Simulation summary

| Crystal | Symmetry | Method | Remark | ΔE_mix vs. R-3m LiCoO2 and R-3m LiInO2 [meV atom⁻¹] |
|---|---|---|---|---|
| Li3InCo2O6 | C2/m | HSE06 | doubtful: it includes the strain energy of another functional's geometry | 55.72 |